According to ωB97M-V//r2SCAN+rVV10, an inhibitor layer of phenol (bound by phenol + OH* → C6H5O* + H2O) on OH-terminated amorphous Al₂O₃ (7.2 OH nm⁻²) (lateral cell area: 1.11 nm²) (remark: r2SCAN+rVV10 missed its lab check on layers' densities and losses; one patch of a glass that a learned potential made; the slab has a lower form) has a saturation coverage, until sites run out or further molecules gain over 0.7 eV less than the first of 3.6 molecules per nm².
At the optB88-vdW//r2SCAN+rVV10 level, an inhibitor layer of CF3C2H4SH (bound by CF3C2H4SH → C3H4SF3* + ½ H2) on clean Ru(0001) (lateral cell area: 1.57 nm²) (remark: r2SCAN+rVV10 missed its lab check on layers' densities and losses) shows a saturation coverage, until sites run out or further molecules gain over 2.0 eV less than the first of 5.7 molecules per nm².
According to ωB97M-V//r2SCAN+rVV10, an inhibitor layer of acetylacetone (enol) (bound by Hacac + OH* → C5H7O2* + H2O) on OH-terminated amorphous HfO₂ (6.7 OH nm⁻²) (lateral cell area: 1.19 nm²) (remark: r2SCAN+rVV10 missed its lab check on layers' densities and losses; one patch of a glass that a learned potential made) has a saturation coverage, until sites run out or further molecules gain over 1.1 eV less than the first of 3.3 molecules per nm².
At the r2SCAN+rVV10 level, an inhibitor layer of octylphosphonic acid (bound by OctPO3H2 + OH* → PC8H18O3* + H2O) on methylated amorphous SiO₂ as a model for SiOCH, with 2.8 Si–CH₃ nm⁻² and 1.4 OH nm⁻² (lateral cell area: 1.45 nm²) (remark: this method missed its lab check on layers' densities and losses; another form might fill its gaps; one patch of a glass that a learned potential made; the slab may have a lower form) shows a saturation coverage, until sites run out or further molecules gain over 0.7 eV less than the first of 0.7 molecules per nm².